Computed values

(0 1 0)-oriented PtPdTe₄ surface [P2₁/c, monoclinic], 9.9 Å thick layer | HSE03 | vacuum work function 4.63 eV
Fe₃Sn, (0001)-oriented film, ~8 Å thick, outermost Sn replaced by Ga | DFT (PBEsol) | vacuum work function 4.78 eV
fluorite-type CoSi2 [Fm-3m], Mn substituting for Co, 1 in 8 | DFT (PBE) | mean density of states in a window of roughly ±0.4 eV centred on E_F 0.425 states/eV per atom | spin polarization near the Fermi level -6.55 % | net magnetic moment of the simulation cell (spin only) 1.624 Bohr magnetons | maximum local spin moment 1.294 Bohr magnetons
indium monotelluride [R3m, rhombohedral], freestanding sheet, 2 monolayers | PBE+D3(BJ) | energy of cleavage 0.32 J m-2
L10 PdPt [P4/mmm], (110) surface, 17.5 Å film | r2SCAN meta-GGA | calculated electronic band gap 0.00 eV
Al₂CTe [R3m, rhombohedral] | PET-MAD-S 1.6 (machine-learned potential) | bulk modulus B_0 74 GPa
PbCdSeTe [R3m, rhombohedral], neutral tellurium-on-cadmium antisite (TeCd), calculated in a cell of 28 atoms | r2SCAN meta-GGA | mean radial shift ⟨Δr⟩ of the defect's first neighbours (negative if inward) 0.113 Å | max. displacement of host atoms 0.152 Å
CdSbS₂Br [C2/m, monoclinic], bismuth-for-cadmium substitution (BiCd) (next to 4 Br and 2 S), 1 in every 6 substituted | DFT (PBEsol) | ΔE_sub 1.36 eV
ZrRuN₂ [R3̄m, rhombohedral] | PET-OMat-S+D3(BJ) (machine-learned potential) | cell volume per atom 10.4 Å^3/atom
(0 0 1)-oriented Sb₃N₅ surface [Cmcm, orthorhombic], 5.2 Å thick layer | DFT (PBEsol) | vacuum work function 5.30 eV
(0 0 1)-oriented tetragonal tungsten disilicide surface, 3.9 Å thick layer | PW91 (remark: doubtful: it includes the strain energy of another functional's geometry) | E_surf 2.30 J m-2
Hg₂PI [R3m, rhombohedral], selenium-for-phosphorus substitution (SeP), 25% Se doping | DFT (PBE) | lattice parameter along the a axis 4.503 Å | c 23.81 Å | avg. dopant–NN distance (4 neighbors) 2.783 Å | atomic volume change ΔΩ/Ω_0 1.721 %
Ta2VC3 [Immm] | vdW-DF2 | mean density of states in a window of roughly ±0.2 eV centred on E_F 0.457 states/eV per atom
Ni₆In₂BiSb [Pmm2, orthorhombic] | PET-OMat-S (machine-learned potential) | heat of formation -0.03 eV per atom
SiTiN₂ [R3̄m, rhombohedral] | DFT (PBE) | mean density of states in a window of roughly ±0.4 eV centred on E_F 0.210 states/eV per atom
(0 0 1)-oriented TiIrSi₂ surface [P2₁/m, monoclinic], 12.0 Å thick layer | WC (remark: doubtful: it includes the strain energy of another functional's geometry) | E_surf 2.04 J m-2
Ga₄Te₃S [Cm, monoclinic] | r2SCAN+D3(BJ) | polycrystalline shear modulus in the Voigt-Reuss-Hill approximation 17.33 GPa | aggregate Young's modulus Y (VRH) 42.58 GPa | Poisson's ratio ν_H in the Hill approximation 0.228
Ta2CAl [R-3m], (11-20) surface, 9.2 Å film | MS2 | vacuum work function 3.82 eV
Zr₃CN₂ [I4/mmm, tetragonal], boron-for-nitrogen substitution (BN), 1 in every 10 substituted | DFT (PBEsol) | lattice parameter along the a axis 3.261 Å | c 13.86 Å | avg. dopant–NN distance (6 neighbors) 2.327 Å | atomic volume change ΔΩ/Ω_0 1.268 %
(1 0 0)-oriented potassium tetrachloroaurate surface [I4/mcm, tetragonal], 7.1 Å thick layer | DFT-LDA | calculated electronic band gap 1.58 eV
Ga [Cmce], Pb substituting for Ga, under +2.4% of biaxial strain in the (100) plane, 6.25% Pb | DFT (PBE) | mean density of states in a window of roughly ±0.4 eV centred on E_F 0.282 states/eV per atom
InGaPAs [R3m], (11-20) surface, 6.1 Å film | WC | ionisation energy 5.02 eV
AlGaP₂ [P4̄m2, tetragonal] | GFN1-xTB (tight binding) | cell volume per atom 21.9 Å^3/atom
rutile VO2 [P42/mnm], (100) surface, 6.9 Å film | vdW-DF-cx | magnetic moment per atom 0.33 Bohr magnetons per atom